Simulation summary

crystal & symmetry & system & functional & remark & Arrhenius activation energy at 300 °C of the net-transport (not tracer) diffusivity of Pd (along c) [eV] & log10 of the net-transport (not tracer) diffusivity of Pd in cm²/s at 100 °C (along c) & log10 of the net-transport (not tracer) diffusivity of Pd in cm²/s at 300 °C (along c) & log10 of the net-transport (not tracer) diffusivity of Pd in cm²/s at 400 °C (along c) & prefactor of the net-transport (not tracer) diffusivity of Pd (along c) [cm²/s] & activation volume of the net-transport (not tracer) diffusivity of Pd (along c) [atomic volumes] \\
\hline
orthorhombic palladium silicide PdSi & Pnma, orthorhombic & no deviation from stoichiometry & r²SCAN + transition-state theory with r²SCAN vibrations & this method missed its lab check on diffusion in compounds; a lower path may exist & 2.41 & -34.4 & -23.0 & -19.9 & 0.02 & 1.03 \\